{"compound": "3C-SiC (F-43m) containing 1.5×10²¹ cm⁻³ of substitutional Pb_C (3.12% of the C sublattice)", "system": "periodic neutral impurities, r2SCAN lattice of the undoped host, spin-orbit coupling neglected", "method": "HSE06 on r2SCAN geometries", "remark": "not checked against measurements; the valence band edge is ill-defined", "calculated mean energy of the lowest Pb p level in the gap (above the valence band edge) [eV]": 0.56, "calculated bottom of the lowest Pb p level in the gap (above the valence band edge) [eV]": 0.56, "calculated top of the lowest Pb p level in the gap (above the valence band edge) [eV]": 0.56, "filling of the lowest Pb p level in the gap [%]": 100, "share on Pb of the lowest Pb p level in the gap [%]": 34}